crystal & theory & electric field at α$_n$ = 10⁴ cm⁻¹ [MV/cm] \\
\hline
9 µm of 4H-Al3GaN4, doped to 2e15 cm⁻³ & PBE bands corrected to HSE06 with PBE electron-phonon scattering, in an energy-diffusion equation & 6.31 \\